Calculated properties

HSE06 gives the CrAlF₆ (112̄0) surface (space group R3̄) (film 5.0 angstroms in thickness) a mean NN distance of 1.745 Å, a slab thickness between the outermost nuclei of 5.524 Å and a shortest nearest-neighbor distance of 1.643 Å.
PBEsol gives the InTaO₃ (010) surface (space group C2/m) (film 8.3 angstroms in thickness) a mean NN distance of 1.951 Å, a slab thickness between the outermost nuclei of 8.407 Å and a shortest nearest-neighbor distance of 1.825 Å.